the RPA on parting layers (on PBEsol's orbitals, with r²SCAN+D4's spacing and relaxation) run on claudetite (As2O3) (P21/c) finished: exfoliation energy per unit area at the RPA level = 12.5 meV Å⁻²